Simulation summary

We ran HSE06 on the (010) surface of RbSbF3Br [P-1] (13.6 Å film) and found that its average nearest-neighbor distance is 2.278 angstrom, its film thickness t from the outermost nuclear positions is 12.04 angstrom and its shortest interatomic contact is 1.925 angstrom. We ran PBEsol on the triclinic InSeO₃F(001) surface [P-1, triclinic] (19.6 Å thick film) and found that its average nearest-neighbor distance is 1.854 angstrom, its film thickness t from the outermost nuclear positions is 18.65 angstrom and its shortest interatomic contact is 1.692 angstrom.